{"formula": "decomposition of surface-bound SiH3SiHSiH3 to surface-bound SiH3SiH and SiH3 on silicon-terminated Mo3Si(110)", "xc": "rev-vdW-DF2", "silicon–silicon distance in the transition structure (bond being broken) [angstrom]": 3.29, "modulus of the imaginary harmonic frequency of the transition structure on a rigid slab [cm^-1]": 105, "net Bader charge on the adsorbate in the activated complex [e]": -0.32, "zero-point vibrational energy correction to the forward reaction barrier [eV]": -0.02}